Calculated properties

Crystal	Space group	System	Theory	Remark	Result
Si$_2$GeN$_4$	P2$_1$/m, monoclinic	[100], [010] shear strain component = +1.2%	WC	doubtful	electron band mass 0.50 m0
InGa3Al2P6	P3m1	-	SevenNet-0 (machine-learned potential)	-	volume 22 Å3/atom
VHfTaSe$_6$ (vanadium hafnium tantalum selenide)	P3m1, trigonal	+3% (0001) biaxial strain	PBE+D3(BJ)	-	volume 22 Å3/atom
Pr$_2$NiTiO$_6$ (praseodymium nickel titanium oxide)	Fm$\bar{3}$m, cubic	-	r²SCAN	-	net magnetic moment μ 0.6 μB/atom
Ta3VSe10	Amm2	at 1.5 GPa	PBEsol	-	volume 30 Å3/atom
KLiAu$_2$S$_2$ (potassium lithium gold sulfide)	Amm2, orthorhombic	(001) biaxial strain, ε$_∥$ = +1.6%, ε$_⊥$ = 0	PBE	-	lowest zone-centre optic mode frequency (negative when imaginary) -189.8 cm-1
NaLaRu$_2$O$_6$ (sodium lanthanum ruthenium oxide)	I$\bar{4}$2m, tetragonal	-	PBE	-	maximum spin magnetic moment on a single atom 1.062 μB
Ca2SnSb	Amm2	+1.6% biaxial strain in the (010) plane	LDA	-	electronic density of states near the Fermi level (within about 0.2 eV) 0.585 states/eV per atom; Fermi velocity averaged over the Fermi surface 4.866 10⁵ m/s; mean biaxial stress (tension positive) 1.294 GPa
CoNiSi2	Pmn21	on the lattice of CoNiGe2	PW91	-	electronic density of states near the Fermi level (within about 0.2 eV) 0.396 states/eV per atom
ordered AlP$_{0.6}$As$_{0.4}$	I$\bar{4}$m2, tetragonal	-	LAK	-	calculated smallest direct gap 2.365 eV
PbGeSi14	P-42m	-	PBEsol	-	D$_{calc}$ 3.297 g/cm³; mean nearest-neighbor separation 2.381 Å; cell length a 5.533 Å; cell parameter along the c axis 11.07 Å; mean distance d$_{avg}$ of the 4 nearest atoms from the Pb site 2.577 Å
Al$_4$PSbAs$_2$	I$\bar{4}$, tetragonal	+0.8% (001) biaxial strain	GFN1-xTB (tight binding)	-	volume 22 Å3/atom
Pb$_7$S$_4$Se$_3$	R$\bar{3}$m, rhombohedral	ε_[0001] = +2.25%, uniaxial	PBE	-	calculated band gap E$_g$ 0.3 eV
B2 NiMn	Pm$\bar{3}$m, cubic	-	PET-OMat-S (machine-learned potential)	-	enthalpy of formation -0.1 eV/atom
ordered Ge$_{0.25}$Si$_{0.75}$O$_2$	C2/m, monoclinic	+0.75% (100) biaxial strain	SevenNet-l3i5 (machine-learned potential)	-	volume 8 Å3/atom
Ni-Pd compound NiPd	P4mm, tetragonal	-	LDA	doubtful: it includes the strain energy of another functional's geometry	energy difference ΔE with respect to the P4/mmm arrangement having 22% dissimilar-atom pairs 0.430 meV atom⁻¹
YScInN3	Imm2	-	r²SCAN	doubtful: it includes the strain energy of another functional's geometry	enthalpy of formation -1.3 eV/atom
TiNi2Zn	Pmmm	-	optB88-vdW	-	calculated band gap E$_g$ 0.0 eV
YCo$_4$Si (yttrium cobalt silicide)	P$\bar{6}$m2, hexagonal	-	MACE-MPA-0 (machine-learned potential)	-	enthalpy of formation -0.4 eV/atom
NbWS2Se2	P3m1	-	rev-vdW-DF2	-	volume 20 Å3/atom
Bi$_3$SbTe$_6$	-	2D slab, -1.2% equibiaxial in-plane strain	HSE06	doubtful: the step to a band edge, which was taken from another method's bands, may not hold here	calculated band gap E$_g$ 1.4 eV
SbAlP2	R3m	-	MS2	-	electronic density of states near the Fermi level (within about 0.2 eV) 0.065 states/eV per atom
SnGeBi2Te5	R3m	-0.5% biaxial strain in the (0001) plane	rev-vdW-DF2	-	total energy per atom referenced to zero strain 0.398 meV atom⁻¹; mean biaxial stress (tension positive) -0.341 GPa
Nb-Mn-Co-Al compound NbMnCoAl	F$\bar{4}$3m, cubic	(001) biaxial strain, ε$_∥$ = -1.5%, ε$_⊥$ = 0	PBEsol	-	total energy per atom referenced to zero strain 9.810 meV atom⁻¹; mean biaxial stress (tension positive) -8.280 GPa